Simulation summary

Compound & Symmetry & Method & Result \\
\hline
AlGaRh$_2$Y & Fmm2, orthorhombic & HISS & atomic volume 17.5 Å3/atom \\
InO$_{12}$Sc$_7$ & Pm, monoclinic & r2SCAN+rVV10 & formation energy per atom -3.53 eV/atom \\